the third intermediate in the aqueous cleavage of the Ge-Ge bond of Ge(OH)2F-GeH3 (a cluster model of germanium) by F⁻ (3 further explicit waters, etchant at 1 mol/L, associative path; at this point: with the bond broken and a new group on the center) was studied in B3LYP-D4/C-PCM, where its Ge-Ge distance (bond to the leaving group) equals 4.389 Å.
Within B3LYP-D4/C-PCM, the first transition state in the aqueous cleavage of the Ge-Ge bond of Ge(OH)-Ge at a corner of a ten-atom cage cut from germanium and capped with H, as on a (111) face (a cluster model of germanium) by OH⁻ (3 further explicit waters, etchant at 1 mol/L, direct path with no adduct; at this point: Ge-O forms and Ge-Ge breaks) (remark: the vibrations don't confirm a saddle) is found to have a Ge-Ge distance (bond to the leaving group) of 3.312 Å, a magnitude of the imaginary frequency of 21 cm-1, a Ge-O distance (forming bond) of 1.909 Å and an angle between the forming bond and the bond to the leaving group of 178 degrees.
the first transition state in the aqueous cleavage of the Ge-Ge bond of Ge(GeH3)(OH)F-GeH3 (a cluster model of germanium) by F⁻ (3 further explicit waters, etchant at 1 mol/L, associative path; at this point: Ge-F forms) was studied in B3LYP-D4/C-PCM, where its Ge-Ge distance (bond to the leaving group) equals 2.453 Å, its magnitude of the imaginary frequency equals 57 cm-1, its Ge-F distance (forming bond) equals 2.983 Å and its angle between the forming bond and the bond to the leaving group equals 85 degrees.
the intermediate in the aqueous oxidation of the Ge-Ge bond of Ge(OGeH3)2(GeH3)-GeH3 (a cluster model of germanium under its native oxide) by HO2⁻ (3 further explicit waters, etchant at 1 mol/L, multistep oxidation; at this point: adduct) was studied in B3LYP-D4/C-PCM, where its Ge-Ge distance (bond to the leaving group) equals 2.455 Å.
Within B3LYP-D4/C-PCM, the second transition state in the aqueous oxidation of the Ge-Ge bond of GeH(GeH3)(OH)-GeH3 (a cluster model of germanium) by peracetic acid with HF (3 further explicit waters, etchant at 1 mol/L, its parts already together, multistep oxidation; at this point: 2 Ge-O bonds form, Ge-Ge breaks and O-O breaks) is found to have a Ge-Ge distance (bond to the leaving group) of 2.591 Å, a magnitude of the imaginary frequency of 503 cm-1, a Ge-O distance (forming bond) of 3.221 Å and an angle between the forming bond and the bond to the leaving group of 91 degrees.
the first intermediate in the aqueous cleavage of the Ge-Ge bond of Ge(OGeH3)2(GeH3)-GeH3 (a cluster model of germanium under its native oxide) by HF (3 further explicit waters, etchant at 1 mol/L, associative path; at this point: adduct) was studied in B3LYP-D4/C-PCM, where its Ge-Ge distance (bond to the leaving group) equals 2.443 Å, its Ge-F distance (new bond) equals 2.047 Å and its angle between the new bond and the bond to the leaving group equals 85 degrees.
Within B3LYP-D4/C-PCM, the intermediate in the aqueous oxidation of the Ge-Ge bond of GeH(GeH3)(OH)-GeH3 (a cluster model of germanium) by H2O2 with HF (3 further explicit waters, etchant at 1 mol/L, its parts already together, multistep oxidation; at this point: adduct) is found to have a Ge-Ge distance (bond to the leaving group) of 2.436 Å.
Within B3LYP-D4/C-PCM, the second intermediate in the aqueous oxidation of the Ge-Ge bond of Ge(OH)F2-GeH3 (a cluster model of germanium) by H2O2 (3 further explicit waters, etchant at 1 mol/L, multistep oxidation; at this point: with the bond broken and nothing in its place) is found to have a Ge-Ge distance (bond to the leaving group) of 6.168 Å.
the transition state in the aqueous oxidation of the Ge-Ge bond of GeH2(GeH3)-GeH3 (a cluster model of germanium) by HO2⁻ (4 further explicit waters, etchant at 1 mol/L, one-step oxidation; at this point: 2 Ge-O bonds form, Ge-Ge breaks, O-O breaks and H transfer) was studied in B3LYP-D4/C-PCM, where its Ge-Ge distance (bond to the leaving group) equals 2.580 Å, its magnitude of the imaginary frequency equals 499 cm-1, its Ge-O distance (forming bond) equals 2.229 Å and its angle between the forming bond and the bond to the leaving group equals 54 degrees.
Within B3LYP-D4/C-PCM, the first transition state in the aqueous cleavage of the Ge-Ge bond of Ge(OGeH3)3-GeH3 (a cluster model of germanium under its native oxide) by HF2⁻ (3 further explicit waters, etchant at 1 mol/L, associative path; at this point: Ge-F forms) is found to have a Ge-Ge distance (bond to the leaving group) of 2.422 Å, a magnitude of the imaginary frequency of 48 cm-1, a Ge-F distance (forming bond) of 2.686 Å and an angle between the forming bond and the bond to the leaving group of 70 degrees.